HSE06 hybrid DFT run on Pt8Te(001) surface (I4/mmm), 4.0 Å thin film finished: vacuum work function = 5.4 eV
WC run on Mg4Pt2GaGe, (11-20) film, about 11 Å thick (on the ordered crystal's own axes), with Cd for the outermost Mg finished: vacuum work function = 4.3 eV
r²SCAN+SOC run on WNb, slab cut parallel to the (111) plane, roughly 7 angstroms thick finished: vacuum work function = 3.4 eV
r²SCAN+D3(BJ) run on La6Sn3O2 (I4/mmm), (101) surface, 14.3 Å film finished: vacuum work function = 2.1 eV
GGA-PBEsol run on UNi2Sn (Fm-3m), (110) surface, 9.0 Å film finished: vacuum work function = 3.4 eV
GGA-PBEsol run on Zn2Cu4Y(100) surface (I4/mmm), 6.4 Å thin film finished: vacuum work function = 4.3 eV
BLYP run on Cu2P (Fm-3m), (111) surface, 12.5 Å film finished: vacuum work function = 4.4 eV
GGA-PBEsol run on TiCo2Al2 (R3m), (11-20) surface, 8.2 Å film finished: vacuum work function = 3.7 eV
r2SCAN meta-GGA run on NiRu2GeSi2(110) surface (P4/mmm), 4.2 Å thin film finished: vacuum work function = 4.9 eV
r²SCAN+D4+SOC run on AlAu2Sr2(100) surface (Fdd2), 5.4 Å thin film finished: vacuum work function = 2.8 eV
DFT-LDA run on AuSn (Pnma), (100) surface, 13.0 Å film finished: vacuum work function = 4.6 eV
rVV10 run on Bi3Te4 (R-3m), nanosheet, 1 ML finished: vacuum work function = 4.5 eV
optPBE-vdW run on In3MgBa, slab cut parallel to the (100) plane, thickness ~7 Å, Al replacing the outermost In atoms finished: vacuum work function = 3.5 eV
r²SCAN+SOC run on InAu3Sb2(100) surface (I4/mmm), 4.0 Å thin film (remark: doubtful) finished: vacuum work function = 4.9 eV
WC run on CoCu3 (C2/m), (010) surface, 6.1 Å film finished: vacuum work function = 4.3 eV
r2SCAN meta-GGA run on RhLaAsO(100) surface (P4/nmm), 4.1 Å thin film finished: vacuum work function = 4.3 eV